Calculated properties

Formula; Symmetry; System; Functional; Theoretical Eg [eV]
CoSn2; I4/mcm; under biaxial strain of -1.5% in the (001) plane; DFT-LDA; 0.00